DFT results

GGA-PBEsol run on SrMnGe in P4/nmm, tetragonal finished: density = 5.015 g/cm³, mean distance to the nearest neighbour = 2.661 Å, mean distance from Ge to its 4 nearest neighbours = 2.418 Å
r²SCAN run on Ga3AlPSb3 in Amm2 finished: density = 4.901 g/cm³, mean distance to the nearest neighbour = 2.527 Å, lattice constant a = 4.230 Å, lattice constant b = 8.460 Å, lattice constant c = 11.97 Å, mean distance from the Sb site to its 4 nearest neighbours = 2.634 Å
r²SCAN run on In2GaAs3 in P3m1 finished: density = 5.457 g/cm³, mean distance to the nearest neighbour = 2.547 Å, lattice constant a = 4.219 Å, lattice constant c = 20.69 Å, mean distance from the As site to its 4 nearest neighbours = 2.586 Å
r²SCAN run on In2Al5Sb7 in R3m, rhombohedral finished: density = 4.653 g/cm³, mean distance to the nearest neighbour = 2.692 Å, lattice constant a = 4.442 Å, lattice constant c = 76.25 Å, mean distance from the Sb site to its 4 nearest neighbours = 2.722 Å
r²SCAN run on Cu4Al3 in Immm, orthorhombic finished: density = 6.210 g/cm³, mean distance to the nearest neighbour = 2.523 Å, lattice constant a = 2.906 Å, lattice constant b = 3.330 Å, lattice constant c = 18.51 Å, mean distance from the Cu site to its 12 nearest neighbours = 2.632 Å; vs experiment: Cu4Al3 (ζ): density 5.6 g/cm³
r²SCAN run on SrLiZn2Ga in Imm2, orthorhombic finished: density = 4.633 g/cm³, mean distance to the nearest neighbour = 2.708 Å, lattice constant a = 4.465 Å, lattice constant b = 4.507 Å, lattice constant c = 10.51 Å, mean distance from the Li site to its 5 nearest neighbours = 2.654 Å
GGA-PBEsol run on Sc3Pb in P63/mmc, hexagonal finished: density = 6.245 g/cm³, mean distance to the nearest neighbour = 3.156 Å, lattice constant a = 6.409 Å, lattice constant c = 5.114 Å, mean distance from the Sc site to its 10 nearest neighbours = 3.174 Å
r²SCAN run on ordered Sr0.5Ca0.5Fe2Ge2 in Cmmm, orthorhombic finished: density = 5.822 g/cm³, mean distance to the nearest neighbour = 2.587 Å, lattice constant a = 5.691 Å, lattice constant b = 10.99 Å, lattice constant c = 5.850 Å, mean distance from the Fe site to its 4 nearest neighbours = 2.450 Å
r²SCAN run on PdRh2Ga3 in P4/mmm, tetragonal finished: density = 10.38 g/cm³, mean distance to the nearest neighbour = 2.617 Å, lattice constant a = 2.930 Å, lattice constant c = 9.713 Å, mean distance from the Pd site to its 8 nearest neighbours = 2.683 Å
r²SCAN run on Ta3Ir5 in Amm2, orthorhombic finished: density = 20.30 g/cm³, mean distance to the nearest neighbour = 2.715 Å, lattice constant a = 4.535 Å, lattice constant b = 5.608 Å, lattice constant c = 9.675 Å, mean distance from the Ta site to its 12 nearest neighbours = 2.800 Å
r²SCAN run on ZnAu2Sn in Pm, monoclinic finished: density = 12.25 g/cm³, mean distance to the nearest neighbour = 2.696 Å, lattice constant a = 3.680 Å, lattice constant b = 3.983 Å, lattice constant c = 5.401 Å, β of the conventional cell = 98.24 °
HSE run on LuZnAsO in R-3m, rhombohedral finished: density = 8.115 g/cm³, mean distance to the nearest neighbour = 2.300 Å, lattice constant a = 3.917 Å, lattice constant c = 30.61 Å, mean distance from the Lu site to its 4 nearest neighbours = 2.283 Å